Simulation summary

[PBEsol] magnesite (magnesium carbonate): static k value = 6.8 [experiment: static permittivity 8.1 (298 K)]
[r2SCAN+rVV10] Ti₆O (No. 162): density of states N(E) averaged over approximately EF ± 0.2 eV = 0.682 states/eV per atom
[PET-OMat-S (machine-learned potential)] AlGaSnBi₂ (No. 131): ΔHf = 0.15 eV atom⁻¹
[PBEsol] Pb2Zn2STe3 (R3m): cell volume per atom = 32.3 Å^3/atom